Simulation summary

Formula; Symmetry; Case; Method; Result
Cs1 F3 K2; P-3m1, #164; -; LDA; average volume per atom 20 Å³/atom
Pb2 S1 Se1 Sn1 Te1; Imm2, #44; -; r2SCAN; ΔHf -0.5 eV per atom
Fe1 Ge2; I4/mcm, #140; under uniaxial strain of -1.6% in the [001] direction; PBEsol; lowest optical phonon frequency at Γ (imaginary shown as negative) 148.4 1/cm
AcLaTl2Se2S2; P2/m; -; HSE12s; average volume per atom 32 Å³/atom